Computed values

Task: estimate the PBEsol result for MoCo3Ni4 [I4/mmm].
Answer: elastic tensor component C13 192.7 GPa, elastic tensor component C33 338.6 GPa, elastic tensor component C44 154.7 GPa, largest atomic spin magnetic moment 1.720 Bohr magnetons, Poisson's ratio (Voigt–Reuss–Hill average) 0.299 and longitudinal wave velocity of the polycrystalline aggregate 6.429 km s⁻¹

Q: What does vdW-DF2 give for a thin (001)-oriented layer of MgCu4P2 (thickness t ≈ 9 Å (ordered-cell indices), Hg substitution at the outermost Mg sites)?
A: The workfunction is 5.0 eV.

Q: What does r2SCAN give for CeHg [Pm-3m]?
A: The magnetization M is 0.7 μB/atom.

Q: What does r2SCAN give for a neutral platinum-on-silicon antisite defect (3-fold site) in YPtSi2 [P21/m] (32-atom simulation cell)?
A: The average outward movement of the atoms coordinating the defect site is 0.077 Å and the maximum host-atom displacement Δr_max is 0.207 Å.